[DD-PBE0 on HSE06 geometries] ferroelectric orthorhombic hafnium(IV) oxide, Ta-Sc pair (Ta_Hf–Sc_Hf), charge -1, spin 1/2, about C1 symmetry, nucleus: Hf with 7 O at 2.03 to 2.26 Å, 3.41 Å from the atom with the most spin (remark: the electron may be partly the host's own): Voronoi spin population of the atom = 0.007 electrons
[r2SCAN on HSE06 geometries] 4H-carborundum, S at the Si position (S_Si), 4H polytype, charge -1, spin 1/2, on the quasi-cubic site of Si, about Cs symmetry, nucleus: C with 1 S at 1.87 Å and 3 Si at 1.88 Å, 3.27 Å from the atom with the most spin: Voronoi spin population of the atom = 0.130 electrons
[DD-PBE0 on HSE06 geometries] monoclinic zirconium(IV) oxide, Cr at the Zr position (Cr_Zr), charge 0, spin 1, about C1 symmetry, nucleus: Zr with 7 O at 2.06 to 2.28 Å, 3.27 Å from the atom with the most spin: Voronoi spin population of the atom = 0.005 electrons